Simulation summary

gaseous Mo(CH2CHCH2)4, 10 Pa in 100 Pa of N2; unimolecular rate theory on CCSD(T)//PBE0-D3(BJ) (remark: the same calculation in ωB97M-V missed its lab check on main-group rates; the program warned about an electronic state); common logarithm of the upper bound to the total one-step unimolecular thermal decomposition rate in s⁻¹ at 300 °C: 1.3